DFT results

HSE06 predicts that the (01-12) surface of Cs2KVF6 (space group R-3m) (ending in KVF4 over F, from the bulk band edges) has an electron affinity (EA) of 1.42 eV. r2SCAN gives an ordered Mg0.75Hg0.25S(100) slab (space group No. 31) (top layer MgHgS2, then Mg2S2, from the bulk band edges) an electron affinity (EA) of 4.02 eV. r2SCAN gives a Cd2Si2AsP3(11-1) slab (space group No. 5) (top layer As, then CdSi, from the bulk band edges) an electron affinity (EA) of 3.92 eV. HSE06 predicts that the (100) surface of Ca3AsBr3 (space group Pm-3m) (ending in CaBr2 over Ca2AsBr, from the bulk band edges) has an electron affinity (EA) of 1.98 eV. r²SCAN+U predicts that a ZnMn3O7(10-14) slab (space group No. 148) (top layer O, then O and Mn, from the bulk band edges) has an electron affinity (EA) of 5.86 eV. HSE06 predicts that an ordered ZrSe0.5S1.5(100) slab (space group No. 12) (top layer Se, then 3 S, from the bulk band edges) has an electron affinity (EA) of 5.29 eV. r2SCAN gives an anti-Ruddlesden-Popper Ca4P2O(101) slab (top layer Ca, then P, from the bulk band edges) an electron affinity (EA) of 1.36 eV. r2SCAN gives a Sr2YInS5(100) slab (space group No. 36) (top layer Sr2YInS5, then Sr2YInS5, from the bulk band edges) an electron affinity (EA) of 3.02 eV. r2SCAN predicts that a BaZr4(PO4)6(10-14) slab (space group No. 148) (top layer O, then Zr2O2, from the bulk band edges) has an electron affinity (EA) of 2.35 eV. HSE06 gives a Cu2GaAlS4(102) slab (space group No. 82) (top layer Cu2GaAlS4, then Cu2GaAlS4, from the bulk band edges) an electron affinity (EA) of 3.55 eV. HSE06 gives the (10-10) surface of Ba4Ta2O9 (space group P63/m) (ending in 2 Ba (out of Ba2Ta2) over 2 O, O, O, 2 Ta (out of Ba2Ta2) and 2 O, from the bulk band edges) an electron affinity (EA) of -0.77 eV. HSE06 gives the (101) surface of chalcopyrite CuGaTe2 (space group I-42d) (ending in Te over Ga, from the bulk band edges) an electron affinity (EA) of 3.77 eV. HSE06 gives the (103) surface of Cu2MgSnTe4 (space group I-4) (ending in Cu over Te and Mg, from the bulk band edges) an electron affinity (EA) of 4.79 eV. HSE06 gives a BiRuO4(11-1) slab (space group No. 15) (top layer O, then half a plane of Bi and O, from the bulk band edges) an electron affinity (EA) of 4.48 eV. r²SCAN+rVV10 predicts that a CuC5N2H5I(110) slab (space group No. 2) (top layer I, then H, from the bulk band edges) has an electron affinity (EA) of 4.28 eV. HSE06 gives the (102) surface of ErBi2O4Cl (space group P4/mmm) (ending in O over O and Bi, from the bulk band edges) (remark: 4f levels left out) an electron affinity (EA) of 3.98 eV.